Calculated properties

Calculations on an arsenic substitutional on oxygen in ZnO (in the q = -1 charge state) with PBEsol yield a separation between the arsenic atom and each of its 3 nearest zinc atoms of 2.27 Å, an As–Zn bond-stretching stiffness for each of the 3 Zn atoms closest to As of 9.7 eV/Å², a separation between arsenic and its 4th closest neighboring zinc atom of 2.29 Å and an As–Zn stretching force constant for the 4th nearest Zn atom of 8.7 eV/Å².